First-principles data

BLYP predicts that Sn4NiPd (P4/mmm) has a lowest zone-center optical phonon frequency (negative if imaginary) of 54.12 cm-1.
GGA-PBEsol predicts that Au3Ge (Imm2) has a lowest zone-center optical phonon frequency (negative if imaginary) of 50.30 cm-1.
LDA gives Ni7Si (P-6m2) a lowest zone-center optical phonon frequency (negative if imaginary) of 94.54 cm-1.
GGA-PBEsol predicts that Ba5Sb2OTe (P4/mmm) has a lowest zone-center optical phonon frequency (negative if imaginary) of -64.26 cm-1.
HSE predicts that TiTa2Ge (Cmcm) has a lowest zone-center optical phonon frequency (negative if imaginary) of -32.34 cm-1.
PET-OMat-S (machine-learned potential) predicts that Mg4Au3 (I4/mmm) has a lowest zone-center optical phonon frequency (negative if imaginary) of 49.43 cm-1.
PET-OMat-S (machine-learned potential) gives Co2Fe2Mn3 (Fmmm) a lowest zone-center optical phonon frequency (negative if imaginary) of 37.44 cm-1.
vdW-DF2 gives AlAuSe2 (R-3m) a lowest zone-center optical phonon frequency (negative if imaginary) of 57.27 cm-1.
PET-MAD-S 1.6 (machine-learned potential) gives CdMg2Se2Te (Cmc2_1) a lowest zone-center optical phonon frequency (negative if imaginary) of 41.83 cm-1.
HSE gives Zn2GeO4 (R-3) (-1% uniaxial strain along [0001]) a lowest zone-center optical phonon frequency (negative if imaginary) of 68.14 cm-1.
vdW-DF3-opt2 gives SrTe3 (P-42_1m) a lowest zone-center optical phonon frequency (negative if imaginary) of 25.22 cm-1.
r²SCAN gives TaNb2VN4 (Pmm2) (+2% biaxial strain in the (001) plane) a lowest zone-center optical phonon frequency (negative if imaginary) of 170.5 cm-1.
PET-OMat-S (machine-learned potential) gives Ga2CrTeO8 (Cmmm) a lowest zone-center optical phonon frequency (negative if imaginary) of 83.90 cm-1.
PET-OMAD-S (machine-learned potential) predicts that Al3B5Sb5As3 (P3m1) has a lowest zone-center optical phonon frequency (negative if imaginary) of 28.18 cm-1.
BEEF-vdW predicts that Al5Ti4Rh (P4/mmm) has a lowest zone-center optical phonon frequency (negative if imaginary) of 76.98 cm-1.
SevenNet-0+D3(BJ) (machine-learned potential) predicts that C6H14Cl4CoP2 (P21/c) has a lowest zone-center optical phonon frequency (negative if imaginary) of 25.45 cm-1.
MACE-MPA-0 (machine-learned potential) gives ordered MgCo5As1.5P0.5 (C2) a lowest zone-center optical phonon frequency (negative if imaginary) of 15.02 cm-1.
optB88-vdW gives COS (R3m) a lowest zone-center optical phonon frequency (negative if imaginary) of 83.36 cm-1.
GGA-PBEsol predicts that TaAlRu (Pmma) has a lowest zone-center optical phonon frequency (negative if imaginary) of 70.90 cm-1.
PET-OMat-S (machine-learned potential) gives CoNi3Cu2 (P3m1) a lowest zone-center optical phonon frequency (negative if imaginary) of 67.83 cm-1.
SevenNet-0 (machine-learned potential) predicts that AgHF2 (P6_3/mmc) has a lowest zone-center optical phonon frequency (negative if imaginary) of 25.74 cm-1.
GGA-PBEsol gives a 2D sheet of As5P (strained +1.5% along both in-plane axes) a lowest zone-center optical phonon frequency (negative if imaginary) of 12.47 cm-1.
PET-OMat-S (machine-learned potential) predicts that CrTaZrC (P-6m2) has a lowest zone-center optical phonon frequency (negative if imaginary) of -56.89 cm-1.
PET-OMat-S (machine-learned potential) predicts that SnNiCu2 (R3m) has a lowest zone-center optical phonon frequency (negative if imaginary) of 43.20 cm-1.
PET-OMat-S (machine-learned potential) gives Sn5NiU (P4/mmm) a lowest zone-center optical phonon frequency (negative if imaginary) of 45.97 cm-1.
PET-OMat-S (machine-learned potential) gives PtHf3 (Cmcm) a lowest zone-center optical phonon frequency (negative if imaginary) of 51.57 cm-1.
PET-MAD-S 1.6 (machine-learned potential) predicts that Sn3Sc2 (Immm) has a lowest zone-center optical phonon frequency (negative if imaginary) of 38.17 cm-1.
PET-MAD-S 1.6 (machine-learned potential) predicts that HgCdBeTe3 (Cm) has a lowest zone-center optical phonon frequency (negative if imaginary) of 30.06 cm-1.
PET-OMat-S (machine-learned potential) predicts that PbCdPSb (I2_12_12_1) has a lowest zone-center optical phonon frequency (negative if imaginary) of 35.75 cm-1.
PET-OMat-S (machine-learned potential) gives FeMn5 (Cmmm) a lowest zone-center optical phonon frequency (negative if imaginary) of 159.2 cm-1.
Hartree-Fock+SOC predicts that KIrSe2 (P-3m1) has a lowest zone-center optical phonon frequency (negative if imaginary) of 91.90 cm-1.
GGA-PBEsol gives ordered K2CuAs0.5Sb0.5 (Amm2) a lowest zone-center optical phonon frequency (negative if imaginary) of 58.89 cm-1.